First-principles data

- ordered Hf0.5Zr0.5SiO4 (C222, #21): DFT-PBE mean atomic volume 11.6 Å³ per atom